{"compound": "palladium platinum carbide (Pd2PtC2)", "space_group": "C2", "method": "DFT-r2SCAN", "average distance from the C site to its 7 nearest neighbors [Å]": 2.378}